DFT results

| compound | space group | method | remark | net magnetic moment [μB per atom] | experiment |
|---|---|---|---|---|---|
| shandite-type Pb2Rh3Se2 | - | DFT-r2SCAN | - | 0.00 | - |
| orthorhombic CrGaSe3 | Pnma | DFT-r2SCAN | - | 0.00 | - |
| trigonal SnTeS4 | P-3m1 | r²SCAN+rVV10 | - | 0.00 | - |
| tetragonal CoFe3 | P4/mmm | DFT-r2SCAN | - | 2.44 | CoFe3 (phase not stated): saturation moment per atom 2.5 μB (approximate peak value of Fe-Co alloys near this composition) |
| tetragonal Ga2BeS4 | I-4 | HSEsol | - | 0.00 | - |
| monoclinic Sn2PdNaF11 | C2/m | DFT-r2SCAN | - | 0.00 | - |
| trigonal Fe3ICl5 | P31m | r²SCAN+rVV10 | - | 0.00 | - |
| rhombohedral HfGdN2 | R-3m | DFT-r2SCAN | - | 0.00 | - |
| orthorhombic CuBiSeBr2 | Pnma | HSE06+D3 | - | 0.00 | - |
| trigonal CdBi4Te7 | P-3m1 | r²SCAN+rVV10 | - | 0.00 | - |
| wurtzite ZnSe | - | r²SCANh | - | 0.00 | - |
| monoclinic H2SiO | P2_1/m | r²SCAN+D4 | - | 0.00 | - |
| trigonal K2S2O6 | P-3m1 | DFT-PBE | - | 0.00 | - |
| orthorhombic ZnErF5 | Immm | DFT-PBEsol | 4f moments left out | 0.00 | - |
| monoclinic KBS2O8 | C2 | DFT-HSE06 | - | 0.00 | - |
| tetragonal NiScH4 | P4/mmm | DFT-r2SCAN | - | 0.00 | - |